- Pd6GeSi2 in P-6: r2SCAN cell parameter a 6.552 angstrom, c-axis lattice parameter 3.503 angstrom, ρ 9.781 g/cc, mean NN distance 2.483 angstrom
- orthorhombic PtNiS2 in No. 47, (001)-plane biaxial strain: +1.5%: PBEsol total energy per atom referenced to zero strain 3.405 meV/atom, mean in-plane stress σ_∥ (positive = tensile) 2.296 GPa
- monoclinic Zr3Si3N8 in No. 5: PBEsol formation energy from the elements -1.28 eV atom⁻¹
- trigonal AuInSe2 in No. 156: AM05 N(E) within ~0.2 eV of E_F 0.174 states/eV per atom
- tetragonal ordered InP0.5As0.5 in No. 115: LDA elastic stiffness c44 40.82 GPa, VRH Poisson's ratio 0.295, empirical Vickers hardness estimate 4.646 GPa, speed of sound (longitudinal, polycrystalline) 4.438 km s⁻¹, speed of sound (shear waves, polycrystal) 2.392 km s⁻¹, Debye temperature Θ_D from the average sound velocity 268.7 K
- orthorhombic Al3PAsBi in No. 44: PBEsol formation energy from the elements -0.23 eV atom⁻¹
- orthorhombic Zr2HfTiO8 in No. 71: PBEsol cell parameter a 6.319 angstrom, lattice parameter b 6.751 angstrom, c-axis lattice parameter 6.771 angstrom, ρ 6.171 g/cc, mean NN distance 2.012 angstrom
- monoclinic Zn3P2O8 in No. 15, [001] axis strained uniaxially by +1.2%: PBE total energy per atom referenced to zero strain 0.158 meV/atom, longitudinal stress in uniaxial tension (+) or compression (−) 0.512 GPa
- monoclinic TaVSi4 in No. 3, (100)-plane biaxial strain: -1%: LDA N(E) within ~0.4 eV of E_F 0.369 states/eV per atom, mean in-plane stress σ_∥ (positive = tensile) -5.123 GPa
- In4Ga4S3Se5 in P3m1: PBE+D3 (remark: doubtful: it includes the strain energy of another functional's geometry) formation energy from the elements -0.58 eV atom⁻¹
- tetragonal W2CoNi in No. 123: PET-OMat-S (machine-learned potential) (remark: not the ground state) lowest zone-centre optic mode frequency (negative when imaginary) 97.68 cm-1
- orthorhombic Ti3VSi4 in No. 47, (010)-plane biaxial strain: -1.5%: optB86b-vdW N(E) within ~0.2 eV of E_F 0.629 states/eV per atom
- rhombohedral ordered SnSe0.5S1.5 in No. 166: r2SCAN G_VRH 28.12 GPa, polycrystalline Young's modulus (Hill) 69.33 GPa, elastic stiffness c11 82.64 GPa, elastic stiffness c12 23.54 GPa, elastic stiffness c13 20.55 GPa
- w-aluminium nitride: PBE0 computed E_g^dir 6.280 eV [experiment: band gap 6.23 eV (wurtzite)]
- trigonal sodium tetrachloroindate in No. 156: PBE+D3(BJ) formation energy from the elements -1.15 eV atom⁻¹
- alpha-quartz beryllium difluoride, [11-20]–[0001] shear strain: +2.25%: PBE mean NN distance 1.563 angstrom, min. F–1NN distance 1.560 angstrom, longest F bond length in the first coordination shell 1.569 angstrom